First-principles data

With rev-vdW-DF2, we obtain for the sublimation Al2(hmds)2(Me)2(NH2)2(s) → Al2(hmds)2(Me)2(NH2)2(g) (molecular crystal, space group P21/c, Z = 2 in the primitive cell, hypothetical structure based on the Ga analogue) (remark: this method missed its lab check on differences between like compounds) a ZPE(gas) − ZPE(crystal) of -4.9 kJ mol⁻¹.
Calculations on dissociation of surface-bound cyclo[CCHCHCHCH] into cyclo[CCCHCHCH]* and H* on Ni2Al3(10-11) terminated by Al with optB88-vdW//rev-vdW-DF2 (remark: the same calculation in rev-vdW-DF2 missed its lab check; the barrier may be far too high, as the path may not begin at the reactant's lowest pose) yield an ETS − EIS, with the adsorbed reactant as initial state of 1.38 eV.
With r²SCAN, we obtain for B substituting for Si at the Σ5 (310)[001] symmetric tilt grain boundary in diamond-cubic Si (substituting for Si 3.5 Å from the boundary plane, charge -1, one solute atom per 0.94 nm²) (remark: not checked against measurements; no finite-size charge correction) a dopant or impurity segregation energy, bulk Si substitutional site as zero (negative if trapped) of -0.08 eV.
Calculations on SiI3* → SiI2* + I* on O-precovered Co/Si-terminated CoSi(100) (7.7 O/nm²) (A = 1.17 nm²) with rev-vdW-DF2 (remark: the layer has a lower arrangement that the search missed; the saddle has no imaginary mode on a rigid slab; the surface itself rearranges; counts from the reactant's rearranged layer) yield a ZPVE correction to the forward barrier height of -0.01 eV.